First-principles data

Task: estimate the r2SCAN result for InMgY6 (space group P4/mmm, No. 123).
Answer: states at the Fermi level per eV per atom of its element (Y 4d) 1.04, states at the Fermi level per eV per atom of its element (In 5s) 0.013 and states at the Fermi level per eV per atom of its element (In 5p) 0.22

Q: What does r2SCAN give for Pu2SrRb3O9 (space group Cm, No. 8)?
A: The hole mass (along b) is 7.8 m_e.

Q: What does r2SCAN give for LiYbAs (space group Pnma)?
A: The states at the Fermi level per eV per atom of its element (Yb 5d) is 0.035, the states at the Fermi level per eV per atom of its element (Yb 4f) is 0.51, the states at the Fermi level per eV per atom of its element (As 4s) is 0.001 and the states at the Fermi level per eV per atom of its element (As 4p) is 0.015.

Q: What does r2SCAN+rVV10 shifted to the HSE06 gap give for YTlGeCl6 (space group P312, No. 149)?
A: The refractive index at long wavelengths is 1.92, the electronic permittivity is 3.68, the refractive index at 589 nm is 1.98, the birefringence at long wavelengths is 0.032, the birefringence at 589 nm is 0.038 and the Abbe number is 21.

Task: estimate the r2SCAN+rVV10 result for Sr5Se7 (space group P-1, No. 2).
Answer: nearest neighbours (Se–Se) 2.41 Å and nearest neighbours (Sr–Se) 3.01 Å

Task: estimate the r2SCAN result for AgIrYCa (space group P4mm, No. 99).
Answer: width of hyperbolic range 0.00 eV and mean interband ε2 from 800 to 2500 nm 29

Task: estimate the r2SCAN+rVV10 shifted to the HSE06 gap result for PdRb2BrCl3 (space group Amm2, No. 38).
Answer: refractive index at 589 nm (along a) 1.62, refractive index at 589 nm (along b) 1.83 and refractive index at 589 nm (along c) 1.87

Task: estimate the r2SCAN result for ZnPt5Y4 (space group C2/m, No. 12).
Answer: elastic constant (C11) 146 GPa, elastic constant (C12) 106 GPa, elastic constant (C13) 85.8 GPa, elastic constant (C22) 177 GPa, elastic constant (C23) 116 GPa and elastic constant (C33) 169 GPa

Q: What does r2SCAN give for ordered MgHf0.5Zr0.5Rh2 (space group P4/mmm, No. 123)?
A: The interband ε2 (0.5 eV) is 79, the interband ε2 (0.75 eV) is 67, the interband ε2 (1 eV) is 56, the interband ε2 (1.25 eV) is 39, the interband ε2 (1.5 eV) is 22 and the interband ε2 (2 eV) is 7.5.

Q: What does r2SCAN give for Ga8Zn2Pt (space group C2/m, No. 12)?
A: The reflectance (450 nm) is 71 %, the reflectance (550 nm) is 71 %, the reflectance (633 nm) is 70 % and the reflectance (650 nm) is 70 %.

Task: estimate the HSE06 result for Mn2P3O10 (space group P21/m, No. 11).
Answer: calculated least direct gap 0.55 eV

Q: What does r2SCAN+rVV10 give for Sn3GeS4 (space group Pm)?
A: The elastic constant (C46) is 1.8 GPa.

Task: estimate the r2SCAN+rVV10 result for C14H12ClCoN11 (space group P21).
Answer: electron density of states mass 18 m_e, effective density of conduction states at 300 K 1.9e+21 per cm³, distance to the next conduction band of its spin 0.90 eV, hole mass 29 m_e, hole density of states mass 10 m_e and effective density of valence states at 300 K 7.9e+20 per cm³

Q: What does r2SCAN give for AuNiTa (space group C2/m, No. 12)?
A: The plasma frequency is 3.97 eV, the rms Fermi velocity is 4.03 ×10⁵ m/s, the resistivity times mean free path is 13.5 ×10⁻¹⁶ Ω m², the lowest plasma frequency is 2.87 eV, the highest plasma frequency is 5.38 eV and the resistivity times mean free path along best axis is 7.35 ×10⁻¹⁶ Ω m².

Task: estimate the r2SCAN result for RhNi3B2 (space group C2/m, No. 12).
Answer: states at the Fermi level 0.39 per eV per atom

Task: estimate the r2SCAN result for Nd3SbO7 (space group Cmcm, No. 63).
Answer: shear modulus 79.2 GPa, Young's modulus 200 GPa, Poisson ratio 0.26, density 7.00 g/cm³, hydrostatic bulk modulus 137 GPa and universal anisotropy index 0.28

Task: estimate the r2SCAN result for Na2MgP2O7 (space group R32).
Answer: distance to the next valence band 0.01 eV

Task: estimate the r2SCAN+rVV10 result for LiFr2H3 (space group Cmcm, No. 63).
Answer: electron density of states mass 1.6 m_e, effective density of conduction states at 300 K 5.2e+19 per cm³, distance to the next conduction band 0.00 eV, hole mass 1.9 m_e, hole density of states mass 4.0 m_e and effective density of valence states at 300 K 2e+20 per cm³

Q: What does r2SCAN give for SrPdAg3 (space group P21/m)?
A: The volume is 21.2 Å³/atom.

Task: estimate the HSE06 result for Bi2HgNa4 (space group R-3m, No. 166).
Answer: calculated band gap 0.53 eV

Q: What does r2SCAN give for Ir3Rh2Y2B4 (space group Fmmm, No. 69)?
A: The elastic constant (C44) is 78.8 GPa, the elastic constant (C55) is 108 GPa and the elastic constant (C66) is 112 GPa.

Q: What does HSE06 give for SnInRbBr6 (space group P312, No. 149)?
A: The calculated band gap is 2.78 eV.

Q: What does HSE06 give for TiNb(PO4)3 (space group R3c)?
A: The calculated least direct gap is 4.59 eV and the calculated band gap with spin-orbit coupling is 4.55 eV.

Task: estimate the r2SCAN result for SnCu7 (space group Fm-3m, No. 225).
Answer: unscreened plasma energy of free electrons 6.51 eV, lowest plasmon 12.26 eV, plasmonic quality −ε1/ε2 at 633 nm 1.4, sunlight absorbed by an opaque piece 23 %, daylight through a 10 nm film 36 % and mean interband ε2 from 800 to 2500 nm 43